First-principles data

| formula | system | theory | remark | C_Q(⁷¹Ga) [MHz] | EFG tensor asymmetry |
|---|---|---|---|---|---|
| amorphous ternary oxide containing gallium and zinc in a mole ratio of 5 to 1 | Ga atom (bonded to 4 O and 1 H; to 4 O without the defect; 1.87 Å from the defect) at interstitial H (charge -1; as H on metal; nearest metals Ga at 1.7 Å, Ga at 1.9 Å, Ga at 2.7 Å, Ga at 3.3 Å and Ga at 3.4 Å) | r2SCAN | such values missed their lab check; a learned potential made the glass; usually not the lowest form at this charge | 15.2 | 0.64 |